Calculated properties

PBE gives monoclinic In<sub>2</sub>PtBi<sub>2</sub> (C2/c) (+3.6% equibiaxial strain in (001)) (remark: doubtful) an average DOS within approximately ±0.2 eV of the Fermi level of 0.551 states/eV per atom.
LDA predicts that tetragonal ordered Hf<sub>0.5</sub>Zr<sub>0.5</sub>C (P4/mmm) has an average DOS within approximately ±0.2 eV of the Fermi level of 0.142 states/eV per atom.